{"compound": "vapor-phase conversion of MoBr₄ into Mo(SiH₃)₂Br₄ via Si₂H₆ oxidative addition", "method": "ωB97X-D3(BJ)", "length of the broken Si–Si bond at the product geometry [Å]": 2.93, "MBO(Si···Si) in the product, broken bond": 0.10, "product Mo-Si bond length (bond formed by the reaction) [Å]": 2.55, "BO_Mayer(Mo–Si) of the new bond in the product": 0.81, "q_Hirshfeld(Mo) in the product [e]": 0.43}
{"compound": "the second intermediate in the aqueous cleavage of the Si-Si bond of SiH(OH)-Si on an edge of a ten-atom cage cut from silicon and capped with H, as on a (100) face (a cluster model of silicon) by HF2⁻", "system": "3 further explicit waters, etchant at 1 mol/L, associative path; at this point: with the bond broken and a new group on the center", "method": "B3LYP-D4/C-PCM", "Si–Si_LG distance (LG: leaving group) [Å]": 4.237, "length of the new Si-F bond [Å]": 1.638, "bond angle between the newly attached and departing groups [deg]": 107}